* ScZrN2 [P4/mmm], spin-orbit: if heavy: phonons alone in r2SCAN, at 300 K r2SCAN electron-phonon resistivity at 300 K, SOC-corrected where applicable 17.65 uOhm cm, r2SCAN electron mean free path at 300 K, including any spin-orbit correction 8.5 nm
* VSiB [Cmcm], spin-orbit: if heavy: phonons alone in r2SCAN, at 300 K r2SCAN electron-phonon resistivity at 300 K, SOC-corrected where applicable 12.69 uOhm cm, r2SCAN electron mean free path at 300 K, including any spin-orbit correction 19.3 nm
* KIn5Te6 [P-3m1], spin-orbit: if heavy: the Boltzmann equation for a metal (on r2SCAN's electron-phonon coupling, with PBEsol's spin-orbit correction) r2SCAN electron-phonon resistivity at 300 K, SOC-corrected where applicable 57.26 uOhm cm, minimum eigenvalue of the electron-phonon resistivity tensor ρe-ph at 300 K 38.94 uOhm cm, ratio of the largest to the smallest principal resistivity 25.01, r2SCAN electron mean free path at 300 K, including any spin-orbit correction 5.4 nm, τ_Drude (300 K, r2SCAN, SOC-corrected where applicable) 6.1 fs, r2SCAN resistivity of a square wire of width 8 nm at 300 K, including any spin-orbit correction 52.7 uOhm cm
* BaPt3Zn2 [P6/mmm], spin-orbit: if heavy: the Boltzmann equation for a metal (on r2SCAN's electron-phonon coupling, with PBEsol's spin-orbit correction) r2SCAN electron-phonon resistivity at 300 K, SOC-corrected where applicable 12.64 uOhm cm, r2SCAN electron-phonon resistivity at 300 K in the lowest-resistivity direction, including any SOC correction 6.25 uOhm cm, resistivity along the most resistive direction divided by that along the least resistive (r²SCAN, any spin-orbit correction included) 4.13, r2SCAN electron mean free path at 300 K, including any spin-orbit correction 12.3 nm, τ_Drude (300 K, r2SCAN, SOC-corrected where applicable) 16.5 fs, r2SCAN resistivity of a square wire of width 8 nm at 300 K, including any spin-orbit correction 10.8 uOhm cm
* Sc2SbSe [R-3m], spin-orbit: if heavy: the Boltzmann equation for a metal (on r2SCAN's electron-phonon coupling, with PBEsol's spin-orbit correction) r2SCAN electron-phonon resistivity at 300 K, SOC-corrected where applicable 31.90 uOhm cm, r2SCAN electron-phonon resistivity at 300 K in the lowest-resistivity direction, including any SOC correction 31.21 uOhm cm, resistivity along the most resistive direction divided by that along the least resistive (r²SCAN, any spin-orbit correction included) 1.07, r2SCAN electron mean free path at 300 K, including any spin-orbit correction 5.3 nm, τ_Drude (300 K, r2SCAN, SOC-corrected where applicable) 9.0 fs, r2SCAN resistivity of a square wire of width 8 nm at 300 K, including any spin-orbit correction 52.7 uOhm cm
* Zr3NiAl2N [Fd-3m], spin-orbit: if heavy: phonons alone in r2SCAN, at 300 K r2SCAN electron-phonon resistivity at 300 K, SOC-corrected where applicable 75.75 uOhm cm, r2SCAN electron mean free path at 300 K, including any spin-orbit correction 7.3 nm
* Hf4GaSnC2 [P-6m2], spin-orbit: if heavy: the Boltzmann equation for a metal (on r2SCAN's electron-phonon coupling, with PBEsol's spin-orbit correction) r2SCAN electron-phonon resistivity at 300 K, SOC-corrected where applicable 17.67 uOhm cm, r2SCAN electron-phonon resistivity at 300 K in the lowest-resistivity direction, including any SOC correction 14.42 uOhm cm, resistivity along the most resistive direction divided by that along the least resistive (r²SCAN, any spin-orbit correction included) 2.23, r2SCAN electron mean free path at 300 K, including any spin-orbit correction 11.5 nm, τ_Drude (300 K, r2SCAN, SOC-corrected where applicable) 15.6 fs, r2SCAN resistivity of a square wire of width 8 nm at 300 K, including any spin-orbit correction 27.6 uOhm cm
* Sc2CBr [R-3m], spin-orbit: if heavy: phonons alone in r2SCAN, at 300 K r2SCAN electron-phonon resistivity at 300 K, SOC-corrected where applicable 51.98 uOhm cm, r2SCAN electron mean free path at 300 K, including any spin-orbit correction 3.8 nm
* LiRh2Ga3 [P-3m1], spin-orbit: if heavy: phonons alone in r2SCAN, at 300 K r2SCAN electron-phonon resistivity at 300 K, SOC-corrected where applicable 18.37 uOhm cm, r2SCAN electron mean free path at 300 K, including any spin-orbit correction 6.2 nm
* L12 Ni3Ge, spin-orbit: if heavy: phonons alone in r2SCAN, at 300 K r2SCAN electron-phonon resistivity at 300 K, SOC-corrected where applicable 37.27 uOhm cm, r2SCAN electron mean free path at 300 K, including any spin-orbit correction 10.4 nm
* Na2ScIn3Te6 [P-3m1], spin-orbit: if heavy: the Boltzmann equation for a metal (on r2SCAN's electron-phonon coupling, with PBEsol's spin-orbit correction) r2SCAN electron-phonon resistivity at 300 K, SOC-corrected where applicable 63.40 uOhm cm, minimum eigenvalue of the electron-phonon resistivity tensor ρe-ph at 300 K 42.73 uOhm cm, ratio of the largest to the smallest principal resistivity 46.14, r2SCAN electron mean free path at 300 K, including any spin-orbit correction 9.9 nm, τ_Drude (300 K, r2SCAN, SOC-corrected where applicable) 10.8 fs, r2SCAN resistivity of a square wire of width 8 nm at 300 K, including any spin-orbit correction 67.2 uOhm cm
* PtTe [R-3m], spin-orbit: if heavy: the Boltzmann equation for a metal (on r2SCAN's electron-phonon coupling, with PBEsol's spin-orbit correction) r2SCAN electron-phonon resistivity at 300 K, SOC-corrected where applicable 15.63 uOhm cm, r2SCAN electron-phonon resistivity at 300 K in the lowest-resistivity direction, including any SOC correction 12.57 uOhm cm, resistivity along the most resistive direction divided by that along the least resistive (r²SCAN, any spin-orbit correction included) 2.42, r2SCAN electron mean free path at 300 K, including any spin-orbit correction 8.7 nm, Drude transport lifetime τtr at T = 300 K 10.6 fs, r2SCAN resistivity of a square wire of width 8 nm at 300 K, including any spin-orbit correction 25.0 uOhm cm
* Sr6Y2ZrN6 [P-31m], spin-orbit: if heavy: phonons alone in r2SCAN, at 300 K r2SCAN electron-phonon resistivity at 300 K, SOC-corrected where applicable 33.90 uOhm cm, r2SCAN electron mean free path at 300 K, including any spin-orbit correction 13.5 nm
* CaW4C4 [I4/m], spin-orbit: if heavy: the Boltzmann equation for a metal (on r2SCAN's electron-phonon coupling, with PBEsol's spin-orbit correction) r2SCAN electron-phonon resistivity at 300 K, SOC-corrected where applicable 148.67 uOhm cm, r2SCAN electron-phonon resistivity at 300 K in the lowest-resistivity direction, including any SOC correction 117.64 uOhm cm, resistivity along the most resistive direction divided by that along the least resistive (r²SCAN, any spin-orbit correction included) 1.46, r2SCAN electron mean free path at 300 K, including any spin-orbit correction 1.4 nm, τ_Drude (300 K, r2SCAN, SOC-corrected where applicable) 3.3 fs, r2SCAN resistivity of a square wire of width 8 nm at 300 K, including any spin-orbit correction 128.8 uOhm cm
* La4NdRu4As2P2O6 [I4/mmm], spin-orbit: if heavy: phonons alone in r2SCAN, at 300 K r2SCAN electron-phonon resistivity at 300 K, SOC-corrected where applicable 32.90 uOhm cm, r2SCAN electron mean free path at 300 K, including any spin-orbit correction 10.2 nm
* hexagonal HfB2, spin-orbit: if heavy: the Boltzmann equation for a metal (on r2SCAN's electron-phonon coupling, with PBEsol's spin-orbit correction) r2SCAN electron-phonon resistivity at 300 K, SOC-corrected where applicable 5.58 uOhm cm, r2SCAN electron-phonon resistivity at 300 K in the lowest-resistivity direction, including any SOC correction 5.28 uOhm cm, resistivity along the most resistive direction divided by that along the least resistive (r²SCAN, any spin-orbit correction included) 1.19, r2SCAN electron mean free path at 300 K, including any spin-orbit correction 43.8 nm, Drude transport lifetime τtr at T = 300 K 41.0 fs, r2SCAN resistivity of a square wire of width 8 nm at 300 K, including any spin-orbit correction 28.9 uOhm cm